Simulation summary

| compound | symmetry | case | functional | remark | result |
|---|---|---|---|---|---|
| a-In–Ga–Zn–O with cation ratio In:Ga:Zn = 10:1:1 | - | Zn atom (bonded to 4 O; 1.94 Å from the defect) at an O vacancy (charge +2; the missing O was bonded to 2 In, 1 Ga and 1 Zn; nearest metals Zn at 1.9 Å, In at 2.3 Å, In at 2.5 Å, Ga at 2.5 Å and Ga at 3.6 Å) | LAK on r²SCAN geometries | such values missed their lab check; a learned potential made the glass | C_Q (e²qQ/h) of ⁶⁷Zn 26.9 MHz |
| CFCOH on Cu(111) | - | - | rev-vdW-DF2 | this method missed its lab check | E$_{ads}$ (negative if bound) -2.68 eV; formation energy relative to H$_2$O(g), CH$_4$(g), HF(g) and H$_2$(g) 4.46 eV |
| a-In–Ga–Zn–O with cation ratio In:Ga:Zn = 2:1:1 | - | O atom (bonded to 2 In and 1 Ga at 1.80 to 2.19 Å), defect-free, melt-quenched sample 1 | LAK on r²SCAN geometries | such values missed their lab check; a learned potential made the glass | ¹⁷O quadrupole coupling C_Q (eQV_zz/h) 5.07 MHz |
| polar Pca2₁ phase of HfO$_2$ with 12.5 cat.% Fe and compensating vacancies on 3.12% of O sites | - | σ = 0, Hf$_{28}$Fe$_4$O$_{62}$ SQS (one configuration), monodomain, direction 1 = longest axis, direction 3 = +P defined from the fluorite structure | hybrid DFT (HSE06) | not checked against measurements | piezoelectric coefficient e$_{33}$ -1.34 C/m²; piezoelectric coefficient e$_{31}$ -1.85 C/m²; piezoelectric coefficient e$_{32}$ -1.35 C/m²; piezoelectric coefficient e$_{15}$ -0.23 C/m²; piezoelectric coefficient e$_{24}$ 0.35 C/m² |
| the reaction SiF2I* → SiF2* + I* on Si-terminated Mo3Si(110) | - | - | rev-vdW-DF2 | not checked against measurements | energy of reaction with all species adsorbed separately 0.20 eV |
| 211 MAX phase Ta$_2$AlC | - | single-crystalline, (0001) top surface, I ∥ [11-20], specularity parameter p = 0 at all surfaces | r²SCAN + a Boltzmann size-effect model | not checked against measurements; its bulk resistivity comes from a calculation that missed its lab check | 295 K resistivity of a square nanowire, 5 nm × 5 nm cross-section 22.8 uOhm cm; 295 K resistivity of a square nanowire, 10 nm × 10 nm cross-section 16.4 uOhm cm; 295 K resistivity of a square nanowire, 20 nm × 20 nm cross-section 13.0 uOhm cm |
| regular Si-O bond near the interface of orthorhombic Hf0.5Zr0.5O2(100) on amorphous SiO2 | - | 0.6 Å into the amorphous SiO2 from interface 1, total charge 0, reaction: among the atoms of Si-O + H2O, a step that breaks Hf-O, Hf-O and O-H and forms Hf-O and O-H | RPBE | one path at one site in one model; a more direct path may be much lower; not checked against measurements | E$_a$,fwd 1.98 eV; energy of the transition state relative to the final state 0.43 eV |
| beta-gallium(III) oxide | - | gallium-site gadolinium (GdGa), Wyckoff letter i, multiplicity 4, first shell of 6 O, mean neighbour distance 2.00 Å, atoms exchanged with the pure elements | hybrid DFT (HSE06) | the guest's 4f shell is frozen; not checked against measurements | ΔH$_f$ (E$_F$ = E$_{VBM}$ + E$_g$/2) -2.85 eV; ground-state defect charge for E$_F$ − E$_V$ = E$_g$/2 0.00 e; formation energy at the VBM for charge state 0 -2.85 eV |
| otherwise H-terminated Al$_{0.25}$Ga$_{0.75}$N(0001) | - | reaction NH2* + H* → NH3(g) (recombinative desorption) at two neighbouring top atoms (Ga-NH2 and Ga-H), 0.75 ML H coverage, 1.04 nm² surface cell | r²SCAN+rVV10 | not checked against measurements; one random arrangement of the alloy; the surface rearranged as it relaxed | reaction energy including product desorption 2.91 eV; surface reaction energy excluding product desorption 1.12 eV; energy needed to release the adsorbed product into the gas phase 1.79 eV |
| O vacancy with 2 added H near the a-SiO$_2$/a-InGaZnO$_4$ interface (model 2) | - | depth in a-InGaZnO$_4$ = 0.5 Å, relative to interface 1 | hybrid DFT (HSE06) | one site in one model; the passivant doesn't stay bonded at the defect | M$_{tot}$ (spin) for charge state +4 0.00 μ_B |
| B on S's site in free-standing monolayer 1T-HfS2 | - | - | dielectric-dependent range-separated hybrid r²SCAN | a shallow level, mostly set by the cell's size; depends on the cell's size; such values missed their lab check | (+/0) donor level above the valence band 2.33 eV; (+/0) donor level below the conduction band 0.73 eV; position of the +1/0 defect transition level relative to E$_{vac}$ -5.17 eV |
| HN(CH$_3$)$_2$* → N(CH$_3$)$_2$* + H* on C49 TiSi$_2$(021) (Si-terminated, a < c < b setting) | - | - | harmonic transition-state theory on RPBE//rev-vdW-DF2 | - | log10 of the rate constant of the forward reaction in s⁻¹ at 200 °C 1.7; log10 of the rate constant of the forward reaction in s⁻¹ at 300 °C 3.6; log10 of the rate constant of the forward reaction in s⁻¹ at 400 °C 5.0; log10 of the site-normalized backward rate constant in s⁻¹ at unit coverages, 300 °C 2.4; log10 of the fraction of gas-phase collisions with the surface that lead to reaction at 300 °C -10.0 |
| tetragonal (P42/nmc) Hf0.5Zr0.5O2 with Ge on 6.25% of the cation sites | - | clamped to the polar phase's (001) plane at 0% biaxial strain, in its own lowest orientation, one quasi-random Hf15Zr15Ge2O64 cell | DFT (r2SCAN) | the same calculation in r2SCAN+rVV10 missed its lab check; the tetragonal cell is distorted, and is tetragonal only on average | energy relative to the polar orthorhombic Pca2_1 film 4.5 meV per formula unit |
| NO on Co(0001) | - | - | rev-vdW-DF2 | - | nearest surface Co distance from adsorbate N 1.88 Å; N–O bond length in the adsorbate 1.22 Å |
| H/Si(110) (H-capped everywhere but the reacting site) | - | band of the Si-H stretch of SiH bonded to two Cl and Ge (one mode per cell) at the reacting site after the step SiH2Cl2(g) → SiHCl2* + H* (at two bonded surface atoms (bare Ge and bare Ge)), simulation cell of 1.3 nm² | DFT-PBEsol | not checked against measurements; the product may have lower forms | per-cell infrared absorption intensity for light polarized normal to the surface 0.2 km/mol |
| P42/nmc tetragonal Hf$_{0.5}$Zr$_{0.5}$O$_2$:(La,F), La on 3.12% of cation sites, F on 1.56% of anion sites | - | fully relaxed, single Zr$_{16}$Hf$_{15}$LaO$_{63}$F SQS | DFT (r2SCAN) | the same calculation in r2SCAN+rVV10 missed its lab check; functionals disagree widely | tr(ε^S)/3 (static, relative) 70.8; smallest principal component of the clamped static dielectric tensor 18.7; middle eigenvalue of the static dielectric tensor at fixed strain 86.6; largest principal static ε$_r$ at constant strain 107.2 |
| (001)-oriented silicon with an otherwise bare 2×1 surface and rebonded SB step edges | - | reaction CH3* + H* → CH4(g) (recombinative desorption) at the two atoms of the upper terrace's last dimer (Si-CH3 and Ge-H), surface supercell of 4.73 nm² | HSE06-D3(BJ)//r²SCAN+rVV10 | not checked against measurements; a structure isn't fully relaxed; its electronic state is in doubt; other bonds change too; the steps were kept buckled, though a level form with spins is lower in some methods | reaction energy including product desorption 1.36 eV; energy needed to release the adsorbed product into the gas phase 0.00 eV |
| the gas-phase dissociation AlCl(OiPr)⁺ (rearranged) → Al(OiPr) + Cl⁺ | - | - | ωB97M-V//ωB97X-D3(BJ) | not checked against measurements | D(0 K) 8.87 eV |
| the aqueous reaction H3PO4 + SiF2(OH)2 → H2O + SiF2(OH)(OP(O)(OH)2) | - | undissociated molecules at 1 mol/L in pure water, no explicit solvent | PBE0-D3(BJ)/SMD//B3LYP-D4 | checked against only a few measurements | Gibbs free energy of reaction at 25 °C 21.1 kJ/mol |
| gaseous ScF⁻ | - | doublet, anion of: scandium monofluoride | ωB97X-D3(BJ) | - | ZPE 0.035 eV; harmonic vibrational wavenumber 564 1/cm |
| titanium nitride | Fm-3m | under uniaxial tension along [221], all other stress components relaxed | DFT (r2SCAN) | - | Ti-N bond length (most elongated bond of this type) under a tensile strain of 12.5% 2.216 Å |
| hydroxylated monoclinic ZrO$_2$(-111) with 2.3 terminal OH, 2.3 bridging OH and 2.3 H$_2$O per nm², with HF adsorbed | - | adsorbed without dissociation, 0.75/nm² | RPBE-D3//r²SCAN+rVV10 | not checked against measurements; at best metastable, as a reacted form is lower in r2SCAN+rVV10 | adsorption energy E$_{ads}$ (negative = exothermic) -0.70 eV |
| gaseous tfac | - | name: the neutral radical of the trifluoroacetylacetonato ligand | ωB97X-D3(BJ) | - | length of the shortest C-F bond 1.328 Å; greatest internuclear distance among the carbon–fluorine bonds 1.348 Å |
| amorphous Hf$_2$Si$_2$O$_5$N$_2$ with one added Ru atom | - | charge state +2, E$_F$ at midgap, averaged over the lowest-energy site of each cell | r²SCAN+rVV10 on r²SCAN geometries | not checked against measurements; a learned potential made the glass | solution energy relative to bulk Ru 2.96 eV; solution energy relative to an isolated Ru atom -3.71 eV |
| oxygen vacancy in low-density amorphous InGaZnO$_4$ (5.24 g/cm³) | - | 168-atom model no. 8, E$_F$ = E$_{CBM}$, chemical potential from ½O$_2$ | DFT (r2SCAN) | a learned potential made the glass; not checked against measurements | formation energy of the most favorable site in the +2 charge state 2.25 eV |
| H⁻ production by DEA to gas-phase InHF$_2$ with InF$_2$ as the neutral fragment | - | - | PBE0-D3(BJ)//ωB97X-D3(BJ) | not checked against measurements | thermochemical threshold at 0 K 2.19 eV |
| amorphous In-Ga-Zn oxide (In:Ga:Zn = 5:1:6) | - | In atom (bonded to 6 O; 3.88 Å from the defect) at an O vacancy holding one H (charge +1; as H on metal; the missing O was bonded to 1 In, 1 Ga and 1 Zn; nearest metals Zn at 1.8 Å, Ga at 2.0 Å, In at 2.7 Å, Zn at 3.3 Å and Zn at 3.4 Å) | DFT (r2SCAN) | such values missed their lab check, which had only other elements; a learned potential made the glass | ¹¹⁵In C_Q 104 MHz; quadrupolar asymmetry 0.53 |
| aqueous NbO(OH)₂-ONbO(OH)₂ + HF reaction (Nb–O cleavage, Nb₂O₅ cluster model) | - | plus 3 explicit H2O, etchant conc. 1 M, route beginning with attachment of the incoming group to the metal | PBE0-D3(BJ)/SMD//B3LYP-D4 | this method missed its lab check; no saddle was found, so a constrained structure stands in for it; includes the metal's uptake of water; the metal may hold too few waters; forms with a further bridge, which can be much lower, were left out | G$_{rel}$(TS2) at 25 °C (Nb–O bond rupture, isolated reactants = 0) 1.9 kJ/mol |
| θ-aluminum oxide | C2/m | vacancy on the aluminum sublattice (VAl), charge -2, spin 1/2, on the Al site with 4 O at a mean 1.77 Å, about Cs symmetry, nucleus: Al with 6 O at 1.84 to 1.96 Å, part of the defect, 3.55 Å from the atom with the most spin | DD-PBE0 on HSE06 geometries | - | ²⁷Al C$_Q$ 5.19 MHz; spin density integrated over the atom's Voronoi cell 0.000 electrons |
| alpha-quartz germania | P3$_1$21 | germanium-site tungsten (WGe), each chemical potential set to the energy per atom of the pure element | hybrid DFT (HSE06) | a hybrid suits this metal reservoir poorly; not checked against measurements | ΔH$_f$ (E$_F$ = E$_{VBM}$ + E$_g$/2) -0.49 eV; ground-state defect charge for E$_F$ − E$_V$ = E$_g$/2 2 e; formation energy at the VBM for charge state +2 -6.35 eV; formation energy at the VBM for charge state +1 -2.99 eV; formation energy at the VBM for charge state 0 1.91 eV |
| substitutional Lu on the Al site at the 180° domain wall lying in the (10-10) plane of wurtzite AlN | - | IDB*-type inversion domain wall (zigzag), defect in the 0 charge state, areal defect density 1/93 Å⁻² | r²SCAN+rVV10 | not checked against measurements | binding energy between defect and domain wall, E$_b$ > 0 for attraction 0.027 eV; unsigned energy difference of the defect between the two domains 0.000 eV |
| C$_3$H$_7$NO$_2$S in water | - | singlet, protonated at amine N and thiol S; ligand, in any protonation state: L-cysteinate | B3LYP-D4/C-PCM with no outer waters | - | bond distance d(N–H) for the H with the most positive atomic charge 1.030 Å; zero-point energy 285.5 kJ/mol |